At the GGA-PBEsol level, MgLu3N (Pm-3m) shows a DOS near EF (about ±0.2 eV) of 1.080 states/eV per atom, a polycrystalline shear modulus in the Voigt-Reuss-Hill approximation of 51.42 GPa, a modulus of elasticity (Hill average) of 128.3 GPa, an elastic tensor component C11 of 135.0 GPa, an elastic tensor component C12 of 59.38 GPa and an elastic tensor component C44 of 63.20 GPa. According to r²SCAN, NaS (P-1) (on the lattice of NaSe) has a computed lowest direct bandgap of 2.063 eV.